compound; space group; system; functional; result
silver gallium germanide Ag14GaGe; Amm2, No. 38; neutral native Ga interstitial (Ga_i), calculated in a cell of 32 atoms; r²SCAN; maximum host-atom displacement 1.495 angstrom
Rb2H2Te; C2/c; (010) surface, 8.9 Å film; r²SCAN; VBM depth below vacuum 3.69 eV